[LAK on r²SCAN geometries] non-crystalline InGaZnO4, O atom (bonded to 1 Ga and 2 Zn at 1.79 to 1.94 Å), undefected host, quenched structure no. 8 (remark: such values missed their lab check; a learned potential made the glass; the sign means little, as η is near 1): ¹⁷O NMR quadrupolar coupling parameter C_Q = -2.78 MHz